Simulation summary

monoclinic Hf$_{3}$ZrSe$_{4}$Te$_{4}$ [Cm] by rSCAN (remark: doubtful: it includes the strain energy of another functional's geometry) => energy of formation -1.25 eV/atom
cubic MnFeRh$_{2}$ [Fm$\bar{3}$m] by DFT-PBEsol => spin polarisation near the Fermi level 1.84 %, shear modulus (Hill average) 94.87 GPa, Young's modulus (Hill average) 245.8 GPa, highest zone-centre vibration of the computed cell 243.1 cm⁻¹, Drude plasma energy (mean over directions) 3.878 eV, resistivity times mean free path, ρλ (mean over directions) 12.00 10⁻¹⁶ Ω m²